We ran r²SCAN+SOC on tetragonal Nb3Si2 (100) (P4/mbm) (6.7 Å film) and found that its electron work function is 4.27 eV.
We ran DFT-PBEsol on tetragonal Hf2ZrC3 (110) (I4/mmm) (6.9 Å film) and found that its electron work function is 3.96 eV.
We ran DFT-r2SCAN on hexagonal TiRhP (10-10) (P-62m) (10.8 Å film) and found that its electron work function is 3.69 eV.
When tetragonal NbSn2 (100) (I4/mcm) (10.3 Å film) is calculated with r²SCAN+rVV10, the electron work function is 4.68 eV.
We ran DFT-PBEsol on orthorhombic Ta2Ti3C5 (010) (Immm) (8.7 Å film) and found that its electron work function is 3.98 eV.
When tetragonal MgMo4Ir5 (110) (P4/mmm) (5.9 Å film) is calculated with DFT-PBEsol, the electron work function is 4.72 eV.
We ran r²SCAN+SOC on the (100) surface of SrIr2Ge2 (I4/mmm) (6.3 Å film) and found that its electron work function is 3.91 eV.
When the (110) surface of Rh2CuAl (Fm-3m) (4.2 Å film) is calculated with DFT-HSE06, the electron work function is 4.88 eV.
We ran DFT (LDA) on the (110) surface of AgZn4 (C2/m) (10.5 Å film) and found that its electron work function is 4.29 eV.
When cubic TiIrZn2 (110) (F-43m) (8.6 Å film) is calculated with DFT-HSE06 (remark: doubtful: the cells may differ in a second way, such as a distortion that only some of them made, so their differences needn't come from the stated change), the electron work function is 4.33 eV.
When rhombohedral Hf2GaC (11-20) (R-3m) (4.9 Å film) is calculated with DFT-r2SCAN, the electron work function is 3.52 eV.
When tetragonal MnCoGa (110) (I4mm) (4.2 Å film) is calculated with DFT-r2SCAN, the electron work function is 4.75 eV.